Sb2SSe2, sheet / rev-vdW-DF2 / calculated band gap: 0.61 eV
GaAlN₂ (space group P3m1, #156), superlattice with 1/1 periodicity / HSE06 hybrid DFT / calculated band gap: 4.33 eV
A15 IrV₃ / r2SCAN meta-GGA / density of states within about 0.4 eV of the Fermi level: 0.720 states/eV per atom
PbFCl-type LaSeF (space group P4/nmm, #129) / DFT (PBEsol) / hole mass (harmonic mean over directions): 0.455 m_e
TaTiSi4 (space group P2/c), 2 + 2 superlattice / HSE06 hybrid DFT / calculated band gap: 0.00 eV
CoTeS (space group Pmn2₁, #31) / BEEF-vdW / formation energy: -0.20 eV per atom
Cr3Si-type PtMo₃ / WC / density of states within about 0.4 eV of the Fermi level: 0.982 states/eV per atom
IrFeTi₂ (space group Fm3̄m, #225) / r2SCAN meta-GGA (remark: doubtful: it includes the strain energy of another functional's geometry) / formation energy: -0.65 eV per atom
YGaSi2 (space group P4/mmm) / DFT-LDA (remark: doubtful: it includes the strain energy of another functional's geometry) / formation energy: -0.40 eV per atom
K2TaNbO6 (space group R3m), 1 + 1 superlattice / r2SCAN meta-GGA (remark: doubtful: two programs disagree under PBEsol) / median energy of the optical transitions: 6.432 eV
BaLaLuO2 (space group Pmmn), 2 + 2 superlattice / SOGGA / calculated band gap: 0.00 eV
BiAgPdBaSb (space group Pma2, #28), superlattice with 2/2 periodicity / vdW-DF-cx / density of states within about 0.4 eV of the Fermi level: 0.407 states/eV per atom
Cu₃Cs₂RbP₂ (space group R3̄m, #166) / HSE06 hybrid DFT / hole mass (harmonic mean over directions): 0.959 m_e
AlScCu₂O₄ (space group R3̄m, #166), superlattice with 1/1 periodicity / DFT (PBEsol) (remark: doubtful: two programs disagree under PBEsol) / hole mass (harmonic mean over directions): 1.079 m_e
AuNiIr₃ (space group P2/m, #10), superlattice with 1/1 periodicity / DFT (PBEsol) (remark: doubtful: two programs disagree under PBEsol) / magnetic moment: 0.06 μB per atom
Au₅Pt (space group P4/mmm, #123) / rSCAN / density of states within about 0.4 eV of the Fermi level: 0.357 states/eV per atom
GaAlRh₂ (space group R3̄m, #166), superlattice with 2/2 periodicity / r2SCAN meta-GGA / density: 9.394 g/cm³ / mean distance to the nearest neighbour: 2.571 Å / lattice constant a: 4.227 Å / lattice constant c: 20.73 Å / mean distance from Al to its 8 nearest neighbours: 2.587 Å / mean distance from Ga to its 8 nearest neighbours: 2.592 Å
Al₃RuNi (space group Cmme, #67), superlattice with 2/2 periodicity / HSE06 hybrid DFT / density of states within about 0.4 eV of the Fermi level: 0.277 states/eV per atom
Hg₂Cd₂SeTe₃ (space group P3m1, #156), superlattice with 4/4 periodicity / r2SCAN meta-GGA / density: 6.662 g/cm³ / mean distance to the nearest neighbour: 2.777 Å / lattice constant a: 4.572 Å / lattice constant c: 29.95 Å / mean distance from Cd to its 4 nearest neighbours: 2.801 Å / mean distance from Hg to its 4 nearest neighbours: 2.807 Å
SnGeSi₆ (space group I4̄, #82), superlattice with 1/1 periodicity / DFT (PBEsol) / hole mass (harmonic mean over directions): 0.186 m_e
RbCsC₂N₂ (space group Pm, #6), superlattice with 1/1 periodicity / HSE06 hybrid DFT / formation energy: -0.28 eV per atom
AuPtTaMg (space group P4/mmm, #123), superlattice with 2/2 periodicity / OFR2 / volume: 16.3 Å³ per atom
AlTiB₄ (space group P6/mmm, #191), superlattice with 1/1 periodicity / r2SCAN meta-GGA / formation energy: -0.52 eV per atom
Pt₃Pd₃Ta₂Mg₄ (space group Pmma, #51), superlattice with 2/2 periodicity / DFT (PBEsol) / volume: 15.6 Å³ per atom